Simulation summary

Compound	Space group	System	Functional	Result
Sr3O2Se	I4/mmm	on the lattice of Ba3O2Se	GGA-PBEsol	nearest-neighbor distance averaged over all atoms 2.584 angstrom; avg. 1NN shell distance (Sr site) 2.904 angstrom
orthorhombic Fe5Co3PtNi	Amm2	biaxially strained by +2% in the (001) plane, cell otherwise fixed	GGA-PBEsol	nearest-neighbor distance averaged over all atoms 2.493 angstrom; shortest Fe–neighbor distance in the first coordination shell 2.461 angstrom; distance from Fe to its farthest first-shell neighbor 2.665 angstrom
trigonal SnSi5C6	P3m1	under uniaxial strain of -4.5% in the [0001] direction, other dimensions fixed	GGA-PBEsol	nearest-neighbor distance averaged over all atoms 1.850 angstrom; shortest Si–neighbor distance in the first coordination shell 1.795 angstrom; distance from Si to its farthest first-shell neighbor 1.909 angstrom
NbS2	-	sheet	GGA-PBE	nearest-neighbor distance averaged over all atoms 2.483 angstrom; separation of the outermost nuclei along the surface normal 3.076 angstrom; lattice parameter a 3.376 angstrom; avg. NN distance at the Nb site (6 neighbors) 2.483 angstrom
rock-salt LaP	Fm-3m	+2.4% shear strain between [110] and [001]	GGA-PBEsol	nearest-neighbor distance averaged over all atoms 2.988 angstrom; shortest P–neighbor distance in the first coordination shell 2.988 angstrom; distance from P to its farthest first-shell neighbor 2.989 angstrom
monoclinic NiPS3	C2/m	biaxially strained by +1% in the (001) plane, cell otherwise fixed	r²SCAN+rVV10	nearest-neighbor distance averaged over all atoms 2.120 angstrom; shortest P–neighbor distance in the first coordination shell 2.035 angstrom; distance from P to its farthest first-shell neighbor 2.159 angstrom
tetragonal AuInSn2	P4mm	biaxially strained by +1.5% in the (001) plane, cell otherwise fixed	GGA-PBEsol	nearest-neighbor distance averaged over all atoms 3.067 angstrom; shortest Au–neighbor distance in the first coordination shell 2.980 angstrom; distance from Au to its farthest first-shell neighbor 3.438 angstrom
Rb4SnS4	P-43m	on the lattice of Cs4SnS4	GGA-PBEsol	nearest-neighbor distance averaged over all atoms 2.842 angstrom; avg. NN distance at the Rb site (7 neighbors) 3.520 angstrom
cubic InF3	Pm-3m	using the ScF3 cell parameters	GGA-PBE	nearest-neighbor distance averaged over all atoms 2.035 angstrom; avg. NN distance at the In site (6 neighbors) 2.035 angstrom
orthorhombic ordered Ba0.5Sr0.5FCl	Imma	under uniaxial strain of +1.5% in the [001] direction, other dimensions fixed	r²SCAN	nearest-neighbor distance averaged over all atoms 2.758 angstrom; shortest Cl–neighbor distance in the first coordination shell 3.187 angstrom; distance from Cl to its farthest first-shell neighbor 3.690 angstrom
trigonal AlNO4	P3121	shear strain of +1.5% between the [0001] and [1-100] directions	r²SCAN	nearest-neighbor distance averaged over all atoms 1.437 angstrom; shortest O–neighbor distance in the first coordination shell 1.366 angstrom; distance from O to its farthest first-shell neighbor 1.375 angstrom
trigonal ordered In0.5Ga0.5Se0.75Te0.25	P3m1	shear strain of +1.5% between the [1-100] and [0001] directions	r²SCAN+D3(BJ)	nearest-neighbor distance averaged over all atoms 2.583 angstrom; shortest Ga–neighbor distance in the first coordination shell 2.438 angstrom; distance from Ga to its farthest first-shell neighbor 2.637 angstrom
V2O2Se	I41md	on the lattice of V2O2Te	GGA-PBEsol	nearest-neighbor distance averaged over all atoms 1.982 angstrom; avg. NN distance at the Se site (2 neighbors) 2.399 angstrom
monoclinic Ti2IrPdSi4	Pm	under uniaxial strain of +1.5% in the [010] direction, other dimensions fixed	r²SCAN	nearest-neighbor distance averaged over all atoms 2.478 angstrom; shortest Ir–neighbor distance in the first coordination shell 2.417 angstrom; distance from Ir to its farthest first-shell neighbor 2.649 angstrom
MoSSe	-	sheet, -1% biaxial strain in its plane	GGA-PBEsol	nearest-neighbor distance averaged over all atoms 2.424 angstrom; separation of the outermost nuclei along the surface normal 3.532 angstrom; shortest S–neighbor distance in the first coordination shell 2.374 angstrom; distance from S to its farthest first-shell neighbor 2.387 angstrom
cubic NiCdCuAl	F-43m	using the NiPtCuAl cell parameters	GGA-PBE	nearest-neighbor distance averaged over all atoms 2.575 angstrom; avg. NN distance at the Cd site (8 neighbors) 2.575 angstrom
ZrSi5N8	Pm	on the lattice of TiSi5N8	GGA-PBEsol	nearest-neighbor distance averaged over all atoms 1.731 angstrom; avg. NN distance at the Zr site (4 neighbors) 1.963 angstrom
orthorhombic Pb2InVO6	Pmm2	biaxially strained by +2% in the (001) plane, cell otherwise fixed	rev-vdW-DF2	nearest-neighbor distance averaged over all atoms 1.991 angstrom; shortest O–neighbor distance in the first coordination shell 1.648 angstrom; distance from O to its farthest first-shell neighbor 2.367 angstrom
CrPSe4	-	sheet, -1.2% biaxial strain in its plane	GGA-PBEsol	nearest-neighbor distance averaged over all atoms 2.262 angstrom; separation of the outermost nuclei along the surface normal 3.873 angstrom; shortest Se–neighbor distance in the first coordination shell 2.192 angstrom; distance from Se to its farthest first-shell neighbor 2.516 angstrom
cubic Hf4CoIr3Sb4	P-43m	under uniaxial strain of +3% in the [111] direction, other dimensions fixed	r²SCAN	nearest-neighbor distance averaged over all atoms 2.680 angstrom; shortest Ir–neighbor distance in the first coordination shell 2.716 angstrom; distance from Ir to its farthest first-shell neighbor 2.783 angstrom
CdZnSnO4	Pmma	+1.6% biaxial strain in the (001) plane, other dimensions held	GGA-PBE	nearest-neighbor distance averaged over all atoms 2.081 angstrom; shortest Sn–neighbor distance in the first coordination shell 2.015 angstrom; distance from Sn to its farthest first-shell neighbor 2.198 angstrom
tetragonal ordered NaTa0.5Nb0.5O3	P4/mmm	shear strain of +1.12% between the [001] and [100] directions	GGA-PBEsol	nearest-neighbor distance averaged over all atoms 2.129 angstrom; shortest Ta–neighbor distance in the first coordination shell 1.973 angstrom; distance from Ta to its farthest first-shell neighbor 1.977 angstrom
tetragonal TaAs	I41md	using the TaP cell parameters	GGA-PBEsol	nearest-neighbor distance averaged over all atoms 2.516 angstrom; avg. NN distance at the As site (6 neighbors) 2.517 angstrom
rhombohedral ordered Si0.5Ge0.25Sn0.25	R3m	under uniaxial strain of -1.5% in the [11-20] direction, other dimensions fixed	GGA-PBE	nearest-neighbor distance averaged over all atoms 2.461 angstrom; shortest Ge–neighbor distance in the first coordination shell 2.407 angstrom; distance from Ge to its farthest first-shell neighbor 2.582 angstrom
tetragonal NbZrAlN3	I4mm	using the NbZrCrN3 cell parameters	GGA-PBE	nearest-neighbor distance averaged over all atoms 2.087 angstrom; avg. NN distance at the Al site (6 neighbors) 2.139 angstrom
cubic CdGa2S4	Fd-3m	using the CdIn2S4 cell parameters	GGA-PBEsol	nearest-neighbor distance averaged over all atoms 2.573 angstrom; avg. NN distance at the Ga site (6 neighbors) 2.564 angstrom
orthorhombic Hf2Nb3	Fmmm	biaxially strained by +1.5% in the (100) plane, cell otherwise fixed	GGA-PBE	nearest-neighbor distance averaged over all atoms 2.854 angstrom; shortest Nb–neighbor distance in the first coordination shell 2.716 angstrom; distance from Nb to its farthest first-shell neighbor 3.537 angstrom
trigonal LaYO3	P3m1	using the LaScO3 cell parameters	GGA-PBEsol	nearest-neighbor distance averaged over all atoms 2.264 angstrom; avg. NN distance at the Y site (4 neighbors) 2.177 angstrom
ordered WSe1.5S0.5	-	two-dimensional (2D) nanosheet, isotropic in-plane strain of +1.2%	GGA-PBE	nearest-neighbor distance averaged over all atoms 2.491 angstrom; separation of the outermost nuclei along the surface normal 3.386 angstrom; shortest W–neighbor distance in the first coordination shell 2.424 angstrom; distance from W to its farthest first-shell neighbor 2.567 angstrom
monoclinic ordered W0.5Mo0.5S0.25Te1.75	Pm	under uniaxial strain of +2% in the [100] direction, other dimensions fixed	rev-vdW-DF2	nearest-neighbor distance averaged over all atoms 2.658 angstrom; shortest S–neighbor distance in the first coordination shell 2.418 angstrom; distance from S to its farthest first-shell neighbor 2.460 angstrom
Hf4Co7Ge6	Im-3m	+4.5% shear strain between [110] and [001]	GGA-PBEsol	nearest-neighbor distance averaged over all atoms 2.448 angstrom; shortest Ge–neighbor distance in the first coordination shell 2.362 angstrom; distance from Ge to its farthest first-shell neighbor 2.457 angstrom
monoclinic TaMoO4	P21/c	shear strain of +2.25% between the [001] and [010] directions	GGA-PBE	nearest-neighbor distance averaged over all atoms 2.028 angstrom; shortest Mo–neighbor distance in the first coordination shell 2.084 angstrom; distance from Mo to its farthest first-shell neighbor 2.162 angstrom